Formula  Symmetry  Case  Theory  Remark  Result
orthorhombic palladium disulfide  Pbca, no. 61  +0.8% (010) biaxial strain  PBE+D3(BJ)  -  density of states within about 0.4 eV of the Fermi level 0.192 states/eV per atom; energy relative to the unstrained cell 0.924 meV/atom; mean in-plane stress, positive in tension 1.135 GPa
Ni3CdGe4O8  Pm  -  PBE  not the ground state  density of states within about 0.4 eV of the Fermi level 0.311 states/eV per atom; spin polarisation near the Fermi level -65.37 %; largest spin moment on one atom 1.490 μB
monoclinic FePtNi₂  P2/m, no. 10  -  PBEsol  -  density of states within about 0.4 eV of the Fermi level 0.950 states/eV per atom; spin polarisation near the Fermi level -49.57 %; largest spin moment on one atom 2.951 μB
monoclinic Pd₂PtCo₃O₆  C2/m, no. 12  -  WC  -  density of states within about 0.4 eV of the Fermi level 0.330 states/eV per atom
monoclinic Sn₃Ge₈Si₃  Cm, no. 8  under uniaxial strain of +2.25% in the [001] direction, other dimensions fixed  PBE  -  density of states within about 0.4 eV of the Fermi level 0.092 states/eV per atom; energy relative to the unstrained cell 3.562 meV/atom; uniaxial stress, positive in tension 2.046 GPa
Hf8Al2C3N3  P-3m1  -  PBEsol  -  density of states within about 0.4 eV of the Fermi level 0.335 states/eV per atom
orthorhombic AuAg₁₂In₃  Pmmm, no. 47  +0.8% strain applied along the [010] axis  PBEsol  -  density of states within about 0.4 eV of the Fermi level 0.288 states/eV per atom; energy relative to the unstrained cell 0.318 meV/atom; uniaxial stress, positive in tension 0.693 GPa
B2AlP3  P3m1  -  PBE  doubtful  density of states within about 0.4 eV of the Fermi level 0.082 states/eV per atom